Computed values

According to r2SCAN+rVV10//rev-vdW-DF2, Co(CH3CH(CH3)NCHCHNC(CH3)CH3)(iPr-dad) adsorbed on Al/Co-terminated CoAl(110) (iPr-dad: 1,4-diisopropyl-1,4-diazabutadiene) (remark: the same calculation in rev-vdW-DF2 missed its lab check; the program warned about an electronic state; the slab's lower magnetic state isn't used) has an energy of formation from Co(s), CH₄(g), NH₃(g) and H₂(g) of 14.35 eV.

At the HSE06 level, a cadmium atom occupying a silicon lattice site in alpha-quartz SiO₂ in P3₂21, No. 154 (net spin 4 μB at charge +2 and 3 μB at charge +1, in a metastable form at charge +1) (remark: the same atoms are lower as another defect; the spin is unsure; such energies were too low in their lab check) shows an E_em for electron capture at q = +2 (vertical, if radiative) of 6.61 eV and a vertical photoionization energy for hole emission from charge state +2 of 1.22 eV.

According to ωB97M-V//ωB97X-D3(BJ), gaseous AsCl2 (name: arsenic dichloride) has an As(4p) character of the hole left by vertical ionisation of 73 %, a Cl(3p) character of the hole left by vertical ionisation of 24 % and a hole-orbital RMS radius (vertical ionisation) of 1.7 Å.

At the r2SCAN+rVV10 level, SiMe2(NMe2)2 adsorbed on bare C54-TiSi2(001) (coverage 0.64 per nm², intact) (remark: the thin slab distorts; the surface is metastable, as it has a lower form) shows an adsorbate net charge from Bader analysis of -0.10 e and a Φ(with adsorbate) − Φ(without adsorbate) of -0.89 eV.

According to G₀W₀@r2SCAN + r2SCAN relaxation energies, P on N's site in Si2CN4 in Aea2 (on the 8b site with 1 C neighbours at a mean 1.21 Å) (remark: the host's gap may be too narrow; not converged with the cell's size; not checked against measurements) has a charge-state transition level (+2/+1) referenced to the VBM of 1.50 eV and a charge-state transition level (+1/0) referenced to the VBM of 1.71 eV.

According to HSE06 on r2SCAN geometries, a Ga atom (neighbours O at 1.86, 1.87, 1.91 and 1.92 Å; nearest metal Ga at 2.78 Å; 1.9 Å from the defect) at an O vacancy (charge +1; the missing O was bonded to 3 Ga; nearest metals Ga at 1.7 Å, Ga at 1.9 Å, Ga at 2.1 Å, Ga at 3.0 Å and Ga at 3.5 Å) in a-Ga₂O₃ (remark: a learned potential made the glass; this form is never the stable one in HSE06) has a s-projected atomic spin population (PAW sphere) of 0.016 electrons, a l = 1 projected spin population in the atom's PAW augmentation sphere of 0.020 electrons and a net spin of d character in the atom's projector augmented-wave sphere of 0.011 electrons.

At the ωB97M-V/C-PCM//B3LYP-D4 level, the aqueous cleavage of the Si-N bond of Si(NHSiH3)(OH)2-NHSiH3 (a cluster model of silicon nitride) by HF (3 further explicit waters, etchant at 1 mol/L, associative path) (remark: this method missed its lab check; another path, with a much lower barrier, may be taken instead; ωB97M-V's Si-N barriers are far below those from measured etch rates) shows a free energy of activation ΔG_act (25 °C, max. rise from reactants or any prior minimum) of 57.2 kJ/mol and a log10 of the reaction rate per bond in 1/s from the Eyring equation at 25 °C with 1 M etchant of 2.8.

According to r²SCAN, an O atom (bonded to 1 In and 3 Zn; 3.79 Å from the defect) at interstitial H (charge -1; as a hydroxyl; nearest metals Zn at 2.4 Å, Zn at 2.5 Å, In at 2.6 Å, In at 2.6 Å and In at 3.1 Å) in amorphous phase of In-Ga-Zn-O with 5:1:6 cation stoichiometry (remark: such values missed their lab check; a learned potential made the glass; it may ionize in a larger cell; metals trap two of the electrons, and in HSE06 such forms are almost never as stable as charge +1; includes a lasting rearrangement of the glass) has a C_Q (e²qQ/h) of ¹⁷O of -1.79 MHz and an EFG tensor asymmetry of 0.89.

At the optB88-vdW//rev-vdW-DF2 level, NbF₅ in C2/m, No. 12 (remark: not checked against measurements; has imaginary modes) shows a Gibbs free energy of formation at 200 °C from solid Nb and F₂ gas at 1 bar (harmonic approximation) of -2.933 eV/atom, a Gibbs free energy of formation at 300 °C from solid Nb and F₂ gas at 1 bar (harmonic approximation) of -2.870 eV/atom and a Gibbs free energy of formation at 400 °C from solid Nb and F₂ gas at 1 bar (harmonic approximation) of -2.809 eV/atom.

At the HSE06//r2SCAN+rVV10 level, the reaction OH(surface) + 1/2 Cl2(g) → Cl(surface) + 1/2 O2(g) + 1/2 H2(g) on hydroxyl-terminated monoclinic-phase HfO₂(1̄11) carrying 2.3 singly coordinated and 2.3 bridging OH groups per nm², after 3.1 OH groups per nm² were each replaced by one Cl (1.31 nm² cell) (remark: not checked against measurements) shows an average reaction energy from zero to this coverage of 1.26 eV.

According to ωB97X-D3(BJ), gaseous RuCpMe(CO)⁻ (doublet, anion of: carbonyl(cyclopentadienyl)(methyl)ruthenium) has a charge on the Ru atom from Hirshfeld population analysis (HPA) of 0.20 e, a q_Hirshfeld(Cp) of -0.49 e, a total Hirshfeld charge of the methyl group of -0.36 e, a sum of Hirshfeld atomic charges over the CO ligand of -0.36 e, an integrated spin density on the Ru atom (Hirshfeld partitioning) of 0.79 and an integrated spin density on the cyclopentadienyl moiety (Hirshfeld partitioning) of 0.11.

At the ωB97M(2)//PBE0-D3(BJ) level, the gas-phase reaction VO(OiPr)3 → VO(OH)(OiPr)2 + propene (remark: not checked against measurements) shows a Δ‡H at 298 K (one step) of 242.0 kJ/mol.

According to one-shot HSE06 on r2SCAN+rVV10 orbitals and geometries, an m-Hf₀.₅Zr₀.₅O₂ (010) slab in vacuum (P21/c, 6 cation layers) (Hf and Zr in alternate planes, with 1 × (O replaced by 2 Cl) on each face per 27 Å² cell) (remark: not checked against measurements; the k-mesh can miss a band edge) has an ionization energy of the surface with the higher vacuum level of 8.49 eV, a lower of the two faces' vacuum levels minus the valence band edge energy of 8.09 eV, a depth of the conduction band minimum below the higher of the two surface vacuum levels of 3.81 eV, an electron affinity relative to the lower of the film's two vacuum levels of 3.41 eV and a calculated energy gap (counting any surface states) of 4.68 eV.

According to optB88-vdW//rev-vdW-DF2, the reaction Ru(dmpd)2(g) + 3/2 CH3OH(g) → Ru(s) + 7 C2H4(g) + 3/2 CO(g) (dmpd: 2,4-dimethylpentadienyl) (remark: this method missed its lab check, putting depositions too far uphill) has an electronic contribution to the reaction energy of 4.48 eV, a Gibbs free energy change at 200 °C for gaseous reactants and products each at 1 bar of -0.86 eV, a Gibbs free energy change at 300 °C for gaseous reactants and products each at 1 bar of -1.85 eV and a Gibbs free energy change at 400 °C for gaseous reactants and products each at 1 bar of -2.84 eV.

According to rev-vdW-DF2, substitutional Ti at a lattice site 2.0 Å below the ferromagnetic Ni(111) surface has a height of Ti relative to the top atomic plane of the clean surface of -1.90 Å, a shift of Ti from its lattice site of 0.09 Å, a Ti–Ni NN distance of 2.45 Å, a Ti Bader charge of 1.28 e, a change in the slab's magnetic moment of -4.0 μB and a maximum atomic displacement d_max in the host of 0.09 Å.

At the RPBE at r2SCAN's lattice level, a defect pair of a gallium atom occupying an aluminum lattice site and hydrogen at an interstitial site in α-Al₂O₃ (charge +1, C1 symmetry, local vibrational mode: the highest of 3, mainly a stretch of O-H) (remark: rough, as the stretch pulls hard on its neighbours) shows a harmonic frequency of 3079 cm^-1.